| Compound | Functional | Remark | Static dielectric constant |
|---|---|---|---|
| amorphous La-Hf-Bi-O (cation ratio La:Hf:Bi = 50:38:12) | DFT-r2SCAN | a learned potential made the glass | 22.7 |
| amorphous Zn56Ge30Sn14 oxide | DFT-r2SCAN | a learned potential made the glass | 12.3 |
| amorphous Si-Mg-Al-O (cation ratio Si:Mg:Al = 56:36:8) | DFT-r2SCAN | a learned potential made the glass | 6.19 |
| amorphous As-Te-In (39 at.% Te and 11 at.% In, balance As) | DFT-r2SCAN | a learned potential made the glass | 22.9 |